Within DFT-PBEsol, Cr on Ta's site in θ-TaN (space group P-6m2) (remark: not checked against measurements) is found to have a trace of the relaxation volume tensor of -4.8 Å³, a slope of the defect formation energy versus biaxial strain in the (001) plane (tensile positive) of 130 meV/% and a dE_f/dε (uniaxial stress ∥ [100], tensile ε > 0) of 46 meV/%.
Within HSE06 on r²SCAN geometries, an O atom (neighbours Ga at 1.78 Å (which has 4 O), Ga at 1.82 Å (3 O); 3.84 Å from the defect) at an O vacancy holding one H (charge -1; as H on metal; the missing O was bonded to 2 Ga and 2 Zn; nearest metals Zn at 1.9 Å, Ga at 2.1 Å, Ga at 2.1 Å, Zn at 2.2 Å and Zn at 3.2 Å) in a-Ga-Zn-O (cation ratio Ga:Zn = 1:1) (remark: such values missed their lab check; a learned potential made the glass; metals trap two of the electrons, and in HSE06 such forms are almost never as stable as charge +1) is found to have a ¹⁷O NMR quadrupolar coupling parameter C_Q of 4.81 MHz and an EFG asymmetry parameter η of 0.56.
Yttrium on an indium site at an I1-type (0001) stacking fault in indium(III) nitride (space group P6$_{3}$mc) (q = 0) was studied in HSE06 on r²SCAN geometries (remark: not checked against measurements), where its segregation energy at the site closest to the fault plane (negative = bound) equals 0.002 eV and its E$_{seg}$ at the most stable site near the fault, negative for binding equals 0.002 eV.
Ti(NH2)F3 adsorbed on N/Ti-terminated TiN(100) was studied in RPBE//rev-vdW-DF2 (remark: the same calculation in rev-vdW-DF2 missed its lab check), where its formation energy relative to Ti(s), HF(g), NH$_{3}$(g) and H$_{2}$(g) equals -6.42 eV.